Computed values

[GGA-PBEsol] In2GaAs3 (P21), neutral Ga-on-In antisite (site 1 of 2), 24-atom cell, from the pure elements: formation energy E_f = -0.11 eV
[HSE] tetragonal La₂Pd₃AuSb₄ (P4̄m2), neutral Au-on-La antisite, 30-atom cell, chemical potentials of the pure elements (remark: doubtful: it includes the strain energy of another functional's geometry): formation energy E_f = 4.70 eV
[PET-OMat-S (machine-learned potential)] Ti4Zr2C5 (R-3m), neutral Ti-on-Zr antisite, 33-atom cell, from the pure elements: formation energy E_f = 0.69 eV
[PET-OMAD-S (machine-learned potential)] SrZrCu10 (Pmmm), neutral Cu vacancy (site 4 of 5), 24-atom cell, from the pure elements: formation energy E_f = 0.82 eV
[r²SCAN] Ga8As5Sb3 (P-4), neutral Sb-on-As antisite (site 1 of 4), 32-atom cell, from the pure elements: formation energy E_f = 0.57 eV
[r2SCAN+SOC] monoclinic VMo₃Ge₅Si₃ (Pm), neutral vanadium-on-Mo antisite (site 1 of 3), 24-atom cell, chemical potentials of the pure elements: formation energy E_f = 0.29 eV
[GGA-PBEsol] orthorhombic Pd₃Au₁₃ (Amm2), neutral vacant Pd site (next to 11 Au and 1 Pd), Pd-rich environment, 32 atoms per supercell: formation energy E_f = 1.06 eV
[LDA] monoclinic TlAsSe₃ (P2₁), neutral vacant As site, 40-atom cell, chemical potentials of the pure elements (remark: doubtful: it includes the strain energy of another functional's geometry): formation energy E_f = 1.03 eV
[SG4] tetragonal Rb₂PtBr₂I₄ (I4/mmm), neutral Rb self-interstitial, 36-atom cell, chemical potentials of the pure elements (remark: doubtful: it includes the strain energy of another functional's geometry): formation energy E_f = -0.82 eV
[HSE06+D3(BJ)] triclinic HfZr₃S₆Se₂ (P1), neutral Se self-interstitial, 24-atom cell, chemical potentials of the pure elements (remark: doubtful: it includes the strain energy of another functional's geometry): formation energy E_f = 1.11 eV
[r²SCAN] tetragonal Ba₂AgIn₃Sn₄ (P4̄m2), neutral Ag-on-In antisite (5-fold site), 30-atom cell, chemical potentials of the pure elements (remark: doubtful): formation energy E_f = -0.27 eV
[PET-MAD-S 1.6 (machine-learned potential)] monoclinic CsAgAu₂Se₂ (C2/m), neutral Au-on-Ag antisite, 36-atom cell, chemical potentials of the pure elements: formation energy E_f = 0.10 eV
[HSE] pyrochlore Ca₂Sb₂O₇, neutral vacant Ca site, 44-atom cell, chemical potentials of the pure elements (remark: doubtful: it includes the strain energy of another functional's geometry): formation energy E_f = 8.65 eV
[HSE] tetragonal Mo₅Ag₂ (I4/mmm), neutral Mo-on-Ag antisite, Ag-rich environment, 35 atoms per supercell (remark: doubtful: it includes the strain energy of another functional's geometry): formation energy E_f = -1.48 eV
[r²SCAN] monoclinic HfAsO₄F (C2/m), neutral vacant F site, 28-atom cell, chemical potentials of the pure elements: formation energy E_f = 5.22 eV
[MACE-MPA-0 (machine-learned potential)] tetragonal Mg₃Sc₂Au₂Zn (P4̄m2), neutral Au-on-Sc antisite, 32-atom cell, chemical potentials of the pure elements: formation energy E_f = 0.52 eV
[vdW-DF2] Ti3ZnCN (P-3m1), neutral B interstitial, 48-atom cell, from the pure elements (remark: doubtful: it includes the strain energy of another functional's geometry): formation energy E_f = 0.21 eV
[r2SCAN+SOC] tetragonal NbAu₂Zn₃ (P4/mmm), neutral interstitial N, 24-atom cell, chemical potentials of the pure elements: formation energy E_f = -0.50 eV
[GGA-PBEsol] tetragonal Ca₂Ir₃AuGe₄ (P4̄m2), neutral vacant Ca site, 40-atom cell, chemical potentials of the pure elements: formation energy E_f = 3.53 eV
[vdW-DF2] SnGe9Si2 (P-4m2), neutral F interstitial, 48-atom cell, from the pure elements (remark: doubtful: it includes the strain energy of another functional's geometry): formation energy E_f = -2.25 eV
[LDA] monoclinic Na₅GaGe₂ (P2₁/m), neutral vacant Na site (13-fold site), 32-atom cell, chemical potentials of the pure elements (remark: doubtful: it includes the strain energy of another functional's geometry): formation energy E_f = 1.06 eV
[GGA-PBEsol] trigonal Pb₂CdS₃ (P3̄m1), neutral Cd-on-Pb antisite, 24-atom cell, chemical potentials of the pure elements: formation energy E_f = 0.17 eV
[rev-vdW-DF2] orthorhombic OsGa₂ (Fddd), neutral vacant Ga site, Ga-rich environment, 36 atoms per supercell (remark: doubtful: it includes the strain energy of another functional's geometry): formation energy E_f = 2.41 eV
[optB86b-vdW] monoclinic ordered GeS₀.₂₅Se₀.₇₅ (Pc), neutral Se-on-S antisite, 32-atom cell, chemical potentials of the pure elements (remark: doubtful: it includes the strain energy of another functional's geometry): formation energy E_f = 0.31 eV
[LDA] monoclinic K₂CaSnO₄ (P2/m), neutral vacant K site (site 1 of 2), 32-atom cell, chemical potentials of the pure elements (remark: doubtful: it includes the strain energy of another functional's geometry): formation energy E_f = 3.56 eV
[GGA-PBEsol] rhombohedral Ga₆AlAs₇ (R3), neutral vacant Ga site (site 2 of 2), 42-atom cell, chemical potentials of the pure elements (remark: doubtful): formation energy E_f = 3.08 eV
[HSE] monoclinic ordered Mg₀.₂Zn₀.₈ (C2/m), neutral Zn-on-Mg antisite, Zn-rich environment, 30 atoms per supercell (remark: doubtful: it includes the strain energy of another functional's geometry): formation energy E_f = 0.16 eV
[r²SCAN] orthorhombic V₃O₇ (Pmmn), neutral vacant O site (site 1 of 3), O-rich environment, 40 atoms per supercell (remark: doubtful: it includes the strain energy of another functional's geometry): formation energy E_f = 2.45 eV
[r2SCAN+SOC] Ti10Ga3As3 (P-62m), neutral Ti interstitial, 48-atom cell, from the pure elements (remark: doubtful: it includes the strain energy of another functional's geometry): formation energy E_f = 2.72 eV
[vdW-DF3-opt1] orthorhombic K₂CuP (Cmcm), neutral P-on-Cu antisite, 32-atom cell, chemical potentials of the pure elements: formation energy E_f = 0.53 eV
[GGA-PBEsol] rhombohedral CeCo₁₂B₆ (R3̄m), neutral vacant Co site (4-fold site), 38-atom cell, chemical potentials of the pure elements: formation energy E_f = 2.64 eV
[MS-PBEl] tetragonal La₂Ni₃Zn₅ (P4̄m2), neutral vacant Ni site (5-fold site), 30-atom cell, chemical potentials of the pure elements (remark: doubtful: it includes the strain energy of another functional's geometry): formation energy E_f = 0.77 eV